α-quartz SiO2 (P3221), Zr on Si's site next to interstitial O, charge +2, spin 1, about C1 symmetry, nucleus: O with 2 Si at 1.62 Å, 2.85 Å from the atom with the most spin by DFT-HSE06 → isotropic ¹⁷O hyperfine coupling a -2.16 MHz, axial ¹⁷O hyperfine coupling b (A∥ = a + 2b) -1.10 MHz, quadrupole coupling eQVzz/h of ¹⁷O -5.34 MHz, field-gradient asymmetry η 0.30, net spin on the atom (in its Voronoi cell) 0.009 electrons, net s spin on the atom (in its PAW sphere) 0.001 electrons
m-HfO$_{2}$, Fe atom occupying a Hf lattice site (Fe$_{Hf}$), charge +1, spin 5/2, about C1 symmetry, nucleus: O with 3 Hf at 2.04 to 2.17 Å, 4.01 Å from the atom with the most spin by DD-PBE0 on HSE06 geometries → isotropic ¹⁷O hyperfine coupling a -1.91 MHz, axial ¹⁷O hyperfine coupling b (A∥ = a + 2b) -1.77 MHz, quadrupole coupling eQVzz/h of ¹⁷O 1.28 MHz, net spin on the atom (in its Voronoi cell) 0.046 electrons